1. La₂SiO₅(010) covered by HgCdTe₂(100) [zincblende (110)]: r2SCAN+rVV10 with HSE06 band edges VBO (film − the substrate) 3.04 eV, CBO (film − the substrate) -2.77 eV
2. Rh(111) coating on MgSiN₂(100): r2SCAN+rVV10 (remark: this method failed its lab check) separation work 2.55 J m⁻², W_ad (capped at 2γ_metal) 2.55 J m⁻², equilibrium wetting angle θ_eq 93 degrees
3. a-Er₀.₈Ba₀.₂O₀.₈₅N₀.₃₇/GaN insulator-semiconductor interface: r2SCAN with hybrid band edges (remark: a learned potential made the glass; 4f levels left out) hole barrier height -0.565 eV
4. film of MgCN₂(011̄2) on Bi₁₂GeO₂₀(100): r2SCAN+rVV10 shortest distance across the interface 2.02 angstrom
5. Pm-3m BaZrO3(100) on P63/mmc MoTe2(0001): r2SCAN+rVV10 with HSE06 band edges VBO (film − the substrate) -1.41 eV, CBO (film − the substrate) 2.06 eV
6. film of Pd₂₀Te₇(101̄1) on Ti₂AlC(0001): r2SCAN+rVV10 ideal work of separation (W_sep) 4.40 J m⁻², shortest distance across the interface 2.55 angstrom, contact potential 0.14 eV
7. GeAsSe(001) with a LaMg₃(100) overlayer: r2SCAN+rVV10 with HSE06 band edges (remark: this method failed a lab check: a barrier's change between two metals on one substrate) n-type Schottky barrier height 1.30 eV, p-type Schottky barrier height 0.98 eV
8. Ca(111) coating on B-terminated HfB₂(0001): r2SCAN+rVV10 separation work 3.67 J m⁻², W_ad (capped at 2γ_metal) 1.12 J m⁻², equilibrium wetting angle θ_eq 0 degrees, equilibrium interfacial distance d_0 1.99 angstrom